Li-Ta co-doped wurtzite GaN with 12.5% Li and 12.5% Ta on the cation sites, zero pressure, one Ga36Li6Ta6N48 SQS, single-domain state by r2SCAN+rVV10 (remark: not checked against measurements) → e31 piezoelectric coefficient -0.56 C/m², e15 piezoelectric coefficient -0.22 C/m², effective piezoelectric stress coefficient e31,f of a clamped film -0.48 C/m²
gallium- and scandium-doped Pca2_1 ZrO2 with the two dopants on 6.25% and 6.25% of the cation sites respectively and 3.12% of the O sites vacant for charge compensation, no applied stress, random alloy modelled by one Zr28Ga2Sc2O62 SQS, single-domain, axis convention: 1 the longest axis, 3 parallel to P on the fluorite-referenced branch by hybrid DFT (HSE06) (remark: not checked against measurements; the polar phase is strongly distorted) → e31 piezoelectric coefficient 0.12 C/m², e32 piezoelectric coefficient -1.62 C/m², e15 piezoelectric coefficient -0.14 C/m², e24 piezoelectric coefficient 1.10 C/m²
Hf0.5Zr0.5O2:Yb (Pca2₁, 12.5% cation-site substitution, 3.12% of O sites vacant for charge balance), no applied stress, random alloy modelled by one Hf14Zr14Yb4O62 SQS, single-domain, axis convention: 1 the longest axis, 3 parallel to P on the fluorite-referenced branch by DFT-PBEsol (remark: not checked against measurements) → e31 piezoelectric coefficient 0.27 C/m², e32 piezoelectric coefficient -1.00 C/m², e15 piezoelectric coefficient 0.25 C/m², e24 piezoelectric coefficient 0.79 C/m²
polar Pca2₁ phase of ZrO2 with 9.38 cat.% Sc and 9.38 cat.% V, no applied stress, random alloy modelled by one Zr26Sc3V3O64 SQS, single-domain, axis convention: 1 the longest axis, 3 parallel to P on the fluorite-referenced branch by DFT-PBEsol (remark: not checked against measurements) → e31 piezoelectric coefficient -1.00 C/m², e32 piezoelectric coefficient -1.13 C/m², e15 piezoelectric coefficient -0.41 C/m², e24 piezoelectric coefficient 0.55 C/m²
Hf0.5Zr0.5O2:Sm (Pca2₁, 12.5% cation-site substitution, 3.12% of O sites vacant for charge balance), no applied stress, random alloy modelled by one Hf14Zr14Sm4O62 SQS, single-domain, axis convention: 1 the longest axis, 3 parallel to P on the fluorite-referenced branch by DFT (LDA) (remark: not checked against measurements; the polar phase is strongly distorted) → e31 piezoelectric coefficient 1.21 C/m², e32 piezoelectric coefficient -0.35 C/m², e15 piezoelectric coefficient 0.34 C/m², e24 piezoelectric coefficient 1.16 C/m²
Hf0.5Zr0.5O2:In (Pca2₁, 12.5% cation-site substitution, 3.12% of O sites vacant for charge balance), no applied stress, random alloy modelled by one Hf14Zr14In4O62 SQS, single-domain, axis convention: 1 the longest axis, 3 parallel to P on the fluorite-referenced branch by hybrid DFT (HSE06) (remark: not checked against measurements) → e31 piezoelectric coefficient -1.36 C/m², e32 piezoelectric coefficient -1.37 C/m², e15 piezoelectric coefficient -0.08 C/m², e24 piezoelectric coefficient 0.51 C/m²
ZrO2:Ba (Pca2₁, 3.12% cation-site substitution, 1.56% of O sites vacant for charge balance), film orientation (001), biaxial strain -3%, alloy model: one Zr31BaO63 SQS, domain state: single, tensor axes: 1 = long axis, 3 = P direction from the fluorite reference by r2SCAN+rVV10 (remark: not checked against measurements) → e31 piezoelectric coefficient -0.66 C/m², e32 piezoelectric coefficient -2.30 C/m², e15 piezoelectric coefficient -0.02 C/m², e24 piezoelectric coefficient 0.79 C/m²
Ca-Si co-doped wurtzite AlN with 16.7% Ca and 16.7% Si on the cation sites, (0001) layer biaxially strained by -1%, one quasi-random Al32Ca8Si8N48 structure, one polar domain by DFT (r2SCAN) (remark: not checked against measurements) → e31 piezoelectric coefficient -0.70 C/m², e15 piezoelectric coefficient -0.42 C/m², effective piezoelectric stress coefficient e31,f of a clamped film -0.89 C/m²
polar Pca2₁ phase of Hf0.5Zr0.5O2 with 12.5 cat.% Ga and 12.5 cat.% Ta, no applied stress, random alloy modelled by one Hf12Zr12Ga4Ta4O64 SQS, single-domain, axis convention: 1 the longest axis, 3 parallel to P on the fluorite-referenced branch by DFT (r2SCAN) (remark: not checked against measurements; the polar phase is strongly distorted) → e31 piezoelectric coefficient -3.99 C/m², e32 piezoelectric coefficient -3.37 C/m², e15 piezoelectric coefficient -0.57 C/m², e24 piezoelectric coefficient 0.54 C/m²
wurtzite Al0.67Sc0.33N with B on 8.33% of the cation sites, (0001) film at +3% biaxial strain, one quasi-random Al28Sc16B4N48 cell, single domain by DFT (LDA) (remark: not checked against measurements) → e31 piezoelectric coefficient -0.85 C/m², e15 piezoelectric coefficient -0.10 C/m², effective piezoelectric stress coefficient e31,f of a clamped film -5.82 C/m²
ZrO2:Ga (Pca2₁, 6.25% cation-site substitution, 1.56% of O sites vacant for charge balance), film orientation (111), biaxial strain -1%, alloy model: one Zr30Ga2O63 SQS, domain state: single, tensor axes: 1 = long axis, 3 = P direction from the fluorite reference by r2SCAN+rVV10 (remark: not checked against measurements; the polar phase is strongly distorted) → e31 piezoelectric coefficient -0.32 C/m², e32 piezoelectric coefficient -2.30 C/m², e15 piezoelectric coefficient -0.11 C/m², e24 piezoelectric coefficient 1.29 C/m²
lanthanum- and silicon-doped Pca2_1 ZrO2 with the two dopants on 12.5% and 6.25% of the cation sites respectively and 3.12% of the O sites vacant for charge compensation, no applied stress, random alloy modelled by one Zr26La4Si2O62 SQS, single-domain, axis convention: 1 the longest axis, 3 parallel to P on the fluorite-referenced branch by DFT (LDA) (remark: not checked against measurements; the polar phase is strongly distorted) → e31 piezoelectric coefficient -1.66 C/m², e32 piezoelectric coefficient -0.67 C/m², e15 piezoelectric coefficient 0.06 C/m², e24 piezoelectric coefficient 0.79 C/m²
Hf0.5Zr0.5O2:Mg (Pca2₁, 3.12% cation-site substitution, 1.56% of O sites vacant for charge balance), film orientation (001), biaxial strain -2%, alloy model: one Zr16Hf15MgO63 SQS, domain state: single, tensor axes: 1 = long axis, 3 = P direction from the fluorite reference by DFT (r2SCAN) (remark: not checked against measurements) → e31 piezoelectric coefficient -0.72 C/m², e32 piezoelectric coefficient -1.60 C/m², e15 piezoelectric coefficient -0.04 C/m², e24 piezoelectric coefficient 0.82 C/m²
wz-Al0.67Sc0.33N with a cation-site Y concentration of 8.33%, (0001) layer biaxially strained by +3%, one quasi-random Al28Sc16Y4N48 structure, one polar domain by DFT (LDA) (remark: not checked against measurements) → e31 piezoelectric coefficient -0.96 C/m², e15 piezoelectric coefficient -0.11 C/m², effective piezoelectric stress coefficient e31,f of a clamped film -6.98 C/m²
ZrO2:Er (Pca2₁, 6.25% cation-site substitution, 1.56% of O sites vacant for charge balance), film orientation (001), biaxial strain -2%, alloy model: one Zr30Er2O63 SQS, domain state: single, tensor axes: 1 = long axis, 3 = P direction from the fluorite reference by r2SCAN+rVV10 (remark: not checked against measurements) → e31 piezoelectric coefficient -0.42 C/m², e32 piezoelectric coefficient -1.97 C/m², e15 piezoelectric coefficient 0.03 C/m², e24 piezoelectric coefficient 0.84 C/m²
polar orthorhombic (Pca21) Hf0.5Zr0.5O2 with Si on 6.25% of the cation sites, (001) film at -3% biaxial strain, one quasi-random Hf15Zr15Si2O64 cell, single domain, axis 1 the long one and 3 along the polarization as counted from fluorite by DFT (r2SCAN) (remark: not checked against measurements) → e31 piezoelectric coefficient -0.85 C/m², e32 piezoelectric coefficient -1.67 C/m², e15 piezoelectric coefficient 0.03 C/m², e24 piezoelectric coefficient 0.87 C/m²